hafnium oxide Hf6O [R-3], (11-26) face by r2SCAN -> surface energy γ 2.14 J m⁻²
ScZrTi [P-6m2], (11-22) surface by r2SCAN+rVV10 -> surface energy γ 1.81 J m⁻²
magnesium cobalt boride MgCoB4 [Pbam], (121) face, ISPIN = 1 by r2SCAN -> surface energy γ 2.35 J m⁻²
barium bismuth telluride Ba4Bi2Te [I-42d], (103) face by r2SCAN+rVV10 (remark: may be polar) -> surface energy γ 0.65 J m⁻²
tantalum vanadium oxide Ta9VO25 [I-4], (100) face by r2SCAN -> surface energy γ 1.16 J m⁻²
LiBa6ScTe4S6(21-30) [P-3] by r2SCAN+rVV10 -> surface energy γ 0.51 J m⁻²
Cs2HgSiTe4 [C2/c], (100) surface by r2SCAN+rVV10 -> surface energy γ 0.23 J m⁻²
phosphonium bromide(101) [P4/nmm] by r2SCAN+rVV10 -> surface energy γ 0.34 J m⁻²